First-principles data

[PBEsol] YScAlN3 (P3m1), (11-20) surface, 4.8 Å film: IP = 3.48 eV
[WC] Hf1 N3 Zr2(10-10) surface (#164), 5.5 Å slab (remark: doubtful: it includes the strain energy of another functional's geometry): surface energy per unit area = 2.95 J/m2
[mBJ] MgZn4O5 (Cm), neutral O vacancy (site 3 of 5), 30-atom cell: theoretical largest energy gap near the Fermi level = 3.279 eV, theoretical electronic gap between occupied and empty levels = 3.279 eV [lab value: Zn0.8Mg0.2O (alloy, wurtzite, P63mc): optical gap = 3.75 eV (film, 300 K, nominal composition, Mg fraction 0.1725 by EDX, Tauc plot of absorption)]
[PET-OMat-S (machine-learned potential)] Al6 As5 Sb1 (#156), neutral Al-site vacancy (VAl) (site 4 of 6), supercell size: 36 atoms, reference: pure elements: formation energy E_f = 3.18 eV
[PBE] alpha-Nb2C(100) surface (#62), 5.4 Å slab: average DOS within approximately ±0.2 eV of the Fermi level = 0.958 states/eV per atom
[HSEsol] O8 Sc1 Ta2 Y1 (#3): theoretical electronic band gap = 5.82 eV
[PBE] BiSbS3 (R3m), sheet, 1 layer: theoretical minimum direct energy gap = 1.246 eV
[r2SCAN] Pb2STe (P4/mmm): theoretical electronic band gap = 0.31 eV